Crystal; Symmetry; Functional; Remark; Magnetic moment per atom [μB per atom]
In2S5; C2/m; r2SCAN+rVV10; -; 0.00
Er2Pd3In; P-3m1; r²SCAN; 4f moments left out; 0.00
CsTaS3; P6_3mc; r2SCAN+rVV10; -; 0.00
Ni2Rh; Immm; r²SCAN; -; 0.87
LiIn(CO3)2; R-3; r²SCAN; -; 0.00
Y6WO12; R-3; r2SCAN+rVV10; -; 0.00
LiMg2Ag2; I4/mmm; r²SCAN; -; 0.00
Ho2AlSi2; Immm; r²SCAN; 4f moments left out; 0.00
Ni5Ir4; I4/mmm; r²SCAN; -; 0.56
Ag2Nb4O11; Cc; HSE06; -; 0.00
Ti2Mn3Si; P63/mmc; r²SCAN; the magnetic order is undecided; 0.20
Pb3O2I2; Pnma; r²SCAN; -; 0.00